scalar-relativistic MP2 predicts that a two-atom system of uncharged Zn and Hf in free space (lowest-energy electronic solution found, vs. two non-interacting atoms) (remark: not checked against measurements; lacks spin-orbit coupling, which matters here; less sure, as one determinant describes the pair poorly) has an interaction energy (1.8 Å apart) of 5.745 eV, an interaction energy (2 Å apart) of 2.781 eV and an interaction energy (2.2 Å apart) of 1.167 eV.
scalar-relativistic MP2 gives an isolated pair of neutral Ni and Sn atoms (lowest electronic state found, relative to the separate atoms) (remark: not checked against measurements) an interaction energy (0.8 Å apart) of 395.1 eV, an interaction energy (0.9 Å apart) of 248.8 eV, an interaction energy (1 Å apart) of 157.5 eV, an interaction energy (1.1 Å apart) of 98.06 eV, an interaction energy (1.2 Å apart) of 59.87 eV and an interaction energy (1.3 Å apart) of 36.55 eV.
scalar-relativistic r²SCAN gives a two-atom system of uncharged Zn and Ge in free space (lowest-energy electronic solution found, vs. two non-interacting atoms) (remark: not checked against measurements) an interaction energy (1.2 Å apart) of 38.74 eV, an interaction energy (1.3 Å apart) of 24.43 eV, an interaction energy (1.4 Å apart) of 15.38 eV, an interaction energy (1.5 Å apart) of 9.524 eV, an interaction energy (1.6 Å apart) of 5.684 eV and an interaction energy (1.8 Å apart) of 1.493 eV.
scalar-relativistic CCSD(T) gives a two-atom system of uncharged Sn and Au in free space (lowest-energy electronic solution found, vs. two non-interacting atoms) (remark: not checked against measurements) an interaction energy (1.5 Å apart) of 35.70 eV, an interaction energy (1.6 Å apart) of 21.84 eV, an interaction energy (1.8 Å apart) of 6.918 eV, an interaction energy (2 Å apart) of 0.665 eV, an interaction energy (2.2 Å apart) of -1.795 eV and an interaction energy (2.4 Å apart) of -2.587 eV.
scalar-relativistic ωB97M-V predicts that a two-atom system of uncharged Ge and Br in free space (lowest-energy electronic solution found, vs. two non-interacting atoms) (remark: not checked against measurements) has an interaction energy (2 Å apart) of -2.549 eV.
scalar-relativistic Hartree-Fock predicts that a two-atom system of uncharged P and Cr in free space (lowest-energy electronic solution found, vs. two non-interacting atoms) (remark: not checked against measurements) has an interaction energy (1.1 Å apart) of 44.72 eV, an interaction energy (1.2 Å apart) of 29.93 eV, an interaction energy (1.3 Å apart) of 20.56 eV, an interaction energy (1.4 Å apart) of 14.39 eV, an interaction energy (1.5 Å apart) of 10.08 eV and an interaction energy (1.6 Å apart) of 6.735 eV.
scalar-relativistic MP2 gives a two-atom system of uncharged B and Ne in free space (lowest-energy electronic solution found, vs. two non-interacting atoms) (remark: not checked against measurements; less sure, as one determinant describes the pair poorly) an interaction energy (0.35 Å apart) of 410.3 eV.
scalar-relativistic PBE0 gives a two-atom system of uncharged Li and Ge in free space (lowest-energy electronic solution found, vs. two non-interacting atoms) (remark: not checked against measurements) an interaction energy (1.3 Å apart) of 7.006 eV, an interaction energy (1.4 Å apart) of 4.887 eV, an interaction energy (1.5 Å apart) of 3.037 eV, an interaction energy (1.6 Å apart) of 1.564 eV, an interaction energy (1.8 Å apart) of -0.297 eV and an interaction energy (2 Å apart) of -1.217 eV.
scalar-relativistic PBE0 gives a two-atom system of uncharged He and Ni in free space (lowest-energy electronic solution found, vs. two non-interacting atoms) (remark: not checked against measurements) an interaction energy (2 Å apart) of 0.237 eV, an interaction energy (2.2 Å apart) of 0.156 eV, an interaction energy (2.4 Å apart) of 0.099 eV, an interaction energy (2.6 Å apart) of 0.060 eV and an interaction energy (2.8 Å apart) of 0.034 eV.
scalar-relativistic LDA predicts that a two-atom system of uncharged Ga and In in free space (lowest-energy electronic solution found, vs. two non-interacting atoms) (remark: not checked against measurements) has an interaction energy (1.3 Å apart) of 41.44 eV, an interaction energy (1.4 Å apart) of 26.24 eV, an interaction energy (1.5 Å apart) of 16.50 eV, an interaction energy (1.6 Å apart) of 10.15 eV, an interaction energy (1.8 Å apart) of 3.152 eV and an interaction energy (2 Å apart) of 0.051 eV.
scalar-relativistic Hartree-Fock gives a two-atom system of uncharged Mo and Bi in free space (lowest-energy electronic solution found, vs. two non-interacting atoms) (remark: not checked against measurements) an interaction energy (0.9 Å apart) of 482.0 eV, an interaction energy (1 Å apart) of 310.0 eV and an interaction energy (1.1 Å apart) of 206.2 eV.
scalar-relativistic CCSD(T) predicts that a two-atom system of uncharged Pd and Pb in free space (lowest-energy electronic solution found, vs. two non-interacting atoms) (remark: not checked against measurements; lacks spin-orbit coupling, which matters here) has an interaction energy (1.2 Å apart) of 134.9 eV, an interaction energy (1.3 Å apart) of 87.64 eV, an interaction energy (1.4 Å apart) of 56.33 eV, an interaction energy (1.5 Å apart) of 35.59 eV, an interaction energy (1.6 Å apart) of 21.74 eV and an interaction energy (1.8 Å apart) of 6.664 eV.
scalar-relativistic ωB97M-V predicts that a two-atom system of uncharged He and Sr in free space (lowest-energy electronic solution found, vs. two non-interacting atoms) (remark: not checked against measurements) has an interaction energy (0.07 Å apart) of 9116.6 eV, an interaction energy (0.1 Å apart) of 5342.4 eV, an interaction energy (0.125 Å apart) of 3714.3 eV, an interaction energy (0.15 Å apart) of 2695.9 eV, an interaction energy (0.2 Å apart) of 1556.6 eV and an interaction energy (0.25 Å apart) of 992.9 eV.
scalar-relativistic PBE0 predicts that a two-atom system of uncharged Cr and Ge in free space (lowest-energy electronic solution found, vs. two non-interacting atoms) (remark: not checked against measurements) has an interaction energy (2 Å apart) of -0.297 eV and an interaction energy (2.2 Å apart) of -1.047 eV.
scalar-relativistic MP2 gives a two-atom system of uncharged Fe and Pt in free space (lowest-energy electronic solution found, vs. two non-interacting atoms) (remark: not checked against measurements; lacks spin-orbit coupling, which matters here; less sure, as one determinant describes the pair poorly) an interaction energy (1.6 Å apart) of 5.794 eV, an interaction energy (1.8 Å apart) of -0.042 eV and an interaction energy (2 Å apart) of -2.018 eV.
scalar-relativistic ωB97M-V gives a two-atom system of uncharged Mg and Ba in free space (lowest-energy electronic solution found, vs. two non-interacting atoms) (remark: not checked against measurements) an interaction energy (3 Å apart) of 0.939 eV, an interaction energy (3.25 Å apart) of 0.471 eV and an interaction energy (3.5 Å apart) of 0.202 eV.